{"formula": "Fr2SbI5", "sg": "I4mm, no. 107", "xc": "r2SCAN+rVV10", "per-atom electron population of the occupied Sb(5s) states": 1.9, "occupied Sb 5s band centre relative to the VBM [eV]": -8.25, "per-atom electron population of the occupied Sb(5p) states": 2.5, "per-atom electron population of the occupied I(5p) states": 5.4, "occupied I 5p band centre relative to the VBM [eV]": -1.38}
{"formula": "NiV3(PO4)6", "sg": "P1, no. 1", "xc": "r2SCAN+U", "per-atom electron population of the occupied O(2p) states": 4.9, "occupied O 2p band centre relative to the VBM [eV]": -3.36}
{"formula": "Cs2Mg3ScF12", "sg": "R-3m, no. 166", "xc": "r2SCAN", "per-atom electron population of the occupied Cs(5p) states": 6.0, "DOS-weighted average of E − EF over occupied Cs 5p states [eV]": -4.44, "per-atom electron population of the occupied Sc(3d) states": 1.0, "DOS-weighted average of E − EF over occupied Sc 3d states [eV]": -2.07, "per-atom electron population of the occupied F(2p) states": 5.7, "DOS-weighted average of E − EF over occupied F 2p states [eV]": -1.29}
{"formula": "Rb3SiF7", "sg": "P4/mbm, no. 127", "xc": "r2SCAN", "per-atom electron population of the occupied Rb(4p) states": 6.0, "occupied Rb 4p band centre relative to the VBM [eV]": -7.76, "per-atom electron population of the occupied Si(3p) states": 0.6, "occupied Si 3p band centre relative to the VBM [eV]": -5.18, "per-atom electron population of the occupied F(2p) states": 5.7, "occupied F 2p band centre relative to the VBM [eV]": -2.74}